First-principles data

At the transition-state theory on optB88-vdW//r2SCAN+rVV10 level, the reaction N-H* + Mn(iPr-amd)2 → N-Mn(iPr-amd)* + HiPr-amd (Mn(iPr-amd)2 = bis(N,N'-diisopropylacetamidinato)manganese) on amorphous Si3N4, surface groups: 4.3 NH2/nm² + 4.3 NH/nm² (10 Pa gas pressure, 2.33 nm² cell) (remark: r2SCAN+rVV10 missed its lab check on sticking probabilities; a higher saddle may lie on the way; its edge-sharing tetrahedra may be unusually reactive; one patch of a glass that a learned potential made; the slab has a lower form) shows a log10 of the reverse rate constant in s⁻¹ at 250 °C of 11.6 and a log10 of the reaction probability at 250 °C of -1.2.
According to optB88-vdW//r2SCAN+rVV10, the reaction O-H* + HfCp(NMe2)3 → O-Hf(C5H5)(NMe2)2* + HNMe2 (HfCp(NMe2)3 = (cyclopentadienyl)tris(dimethylamido)hafnium) at a full inhibitor layer of 1,2,4-triazole (bound by triazole + OH* → C2H2N3* + H2O; 4.2 per nm²), less one molecule per cell, on amorphous HfO2 with 6.7 OH per nm² (1.19 nm² cell) (remark: not checked against measurements; a surface atom is drawn up, over an unknown barrier; one patch of a glass that a learned potential made) has an adsorbed-product state energy with respect to the isolated reactants of -1.35 eV and a reaction energy to the fully separated products, referenced to the separated reactants of -0.81 eV.
According to optB88-vdW//r2SCAN+rVV10, bis(acetylacetonato)dicarbonylruthenium adsorbed on a full inhibitor layer of acetic acid (bound by AcOH + OH* → C2H3O2* + H2O; 0.7 per nm²) on SiOCH, modeled as methylated amorphous SiO2 with 2.8 Si-CH3 and 1.4 OH per nm² (1.45 nm² supercell) (remark: not checked against measurements; crowded by its periodic images; one patch of a glass that a learned potential made; the slab may have a lower form) has an adsorption energy for molecular (undissociated) adsorption, negative if favorable of -1.29 eV.
At the transition-state theory on rev-vdW-DF2//r2SCAN+rVV10 level, the reaction Hf(NEtMe)4 → Hf(NEtMe)3* + NEtMe* (Hf(NEtMe)4 = tetrakis(ethylmethylamido)hafnium) at a full inhibitor layer of butanethiol (bound by BuSH → C4H9S* + ½ H2; 6.1 per nm²) on bare W(110) (1.48 nm² cell, gas at 10 Pa) (remark: not checked against measurements; a surface atom is drawn up, over an unknown barrier; from a constrained structure, not a true saddle; with estimated vibrations) shows a log10[k(250 °C)/s⁻¹] for the adsorbed precursor state reacting of -92.0.
At the transition-state theory on optB88-vdW//r2SCAN+rVV10 level, the reaction [C5HF6O2]* + Mo(CO)6 → [C5HF6O2]Mo(CO)5* + CO at a full inhibitor layer of hexafluoroacetylacetone (enol) (bound by Hhfac → C5HO2F6* + ½ H2; 2.8 per nm²) on bare TiN(100) surface (10 Pa gas pressure, 1.78 nm² cell) (remark: not checked against measurements; from a constrained structure, not a true saddle; with estimated vibrations) shows a log10 of the reaction probability at 250 °C of -49.6.
According to transition-state theory on r2SCAN+rVV10, the reaction Hf(MeCp)2Me2 → Hf(MeCp)Me2* + MeCp* (Hf(MeCp)2Me2 = dimethylbis(methylcyclopentadienyl)hafnium) on clean copper (111) surface (10 Pa gas pressure, 1.48 nm² cell) (remark: this method missed its lab check on sticking probabilities; the saddle may be that of another motion; with estimated vibrations) has a log10(A / s⁻¹) for the reaction from the adsorbed state at 250 °C of 10.8 and a log10[k(250 °C)/s⁻¹] for the adsorbed precursor state reacting of -1.4.
According to transition-state theory on optB88-vdW//r2SCAN+rVV10, H2 adsorbed on AlN(0001), with NH2 on three in four of the top Al atoms and NH3 on the rest, carrying the product of N-H* + Mo(NMe2)4 → N-Mo(NMe2)3* + HNMe2 (10 Pa gas pressure, 1.00 nm² cell) (remark: not checked against measurements; its electronic state is in doubt; the polar slab has an unscreened field; the precursor's own reaction is doubtful; the reference surface relaxed to a lower form) has a base-10 logarithm of the equilibrium fractional coverage of the intact adsorbate at 250 °C, without reactions of -6.8.
According to transition-state theory on optB88-vdW//r2SCAN+rVV10, tetrakis(dimethylamido)hafnium adsorbed on a full inhibitor layer of p-toluidine (bound by toluidine → C7H8N* + ½ H2; 1.9 per nm²) on clean ruthenium (0001) surface (10 Pa gas pressure, 1.57 nm² cell) (remark: not checked against measurements; with estimated vibrations) has a base-10 logarithm of the equilibrium fractional coverage of the intact adsorbate at 250 °C, without reactions of -6.3.
According to rev-vdW-DF2//r2SCAN+rVV10, the reaction Ru(C6H6)(chd·H)* + H2 → RuH(C6H6)(chd·H)* + H* (with that H on an atom that held the fragment) on amorphous TiO2 with 4.1 OH per nm², carrying the product of O-H* + Ru(C6H6)(chd) → O-Ru(C6H6)(chd·H)* (1.46 nm² cell) (remark: not checked against measurements; a product has no bond to the surface, and might desorb; one patch of a glass that a learned potential made; other bonds change too) has an adsorbed-product state energy with respect to the isolated reactants of 0.06 eV.
According to transition-state theory on rev-vdW-DF2//r2SCAN+rVV10, H2 adsorbed on a full inhibitor layer of pyridine (bound by pyridine → C5H4N* + H*; 3.8 per nm²) on pristine C54-TiSi2(001) (10 Pa gas pressure, 1.57 nm² cell) (remark: r2SCAN+rVV10 missed its lab check on layers' densities and losses; may be too slow, as its settled product isn't used; the slab has a lower form) has a base-10 logarithm of the equilibrium fractional coverage of the intact adsorbate at 250 °C, without reactions of -9.8.
According to rev-vdW-DF2//r2SCAN+rVV10, the reaction O-H* + Ru(tmm)(CO)3 → O-Ru(CO)3(tmm·H)* (Ru(tmm)(CO)3 = tricarbonyl(trimethylenemethane)ruthenium) at a full inhibitor layer of pyridine (bound by pyridine → pyridine*; 1.9 per nm²), less one molecule per cell, on native-oxide model for ruthenium consisting of a disordered RuO2 layer on Ru(0001) with 3.8 OH per square nanometre (1.57 nm² supercell) (remark: not checked against measurements; its electronic state is in doubt; one patch of a glass that a learned potential made; other bonds change too) has an adsorbed-product state energy with respect to the isolated reactants of -1.01 eV.
According to transition-state theory on r2SCAN+rVV10, HfCl4 adsorbed on a full inhibitor layer of bis(dimethylamino)dimethylsilane (bound by SiMe2(NMe2)2 → SiC4H12N* + C2H6N*; 1.3 per nm²) on distorted cubic TaN(100), bare (10 Pa gas pressure, 1.54 nm² cell) (remark: not checked against measurements; its electronic state is in doubt; the ideal slab's distortion is peculiar to this cell; with estimated vibrations) has a base-10 logarithm of the equilibrium fractional coverage of the intact adsorbate at 250 °C, without reactions of 0.0.